Calculated properties

Task: estimate the DFT (PBEsol) result for ZnPt₄Fe [P4/mmm].
Answer: density of states within about 0.2 eV of the Fermi level 0.604 states/eV per atom, spin polarisation near the Fermi level -16.19 % and largest spin moment on one atom 2.976 μB

Task: estimate the DFT (r2SCAN) result for MgPtO3 [P6322] (remark: doubtful).
Answer: hole mass (harmonic mean over directions) 2.700 m_e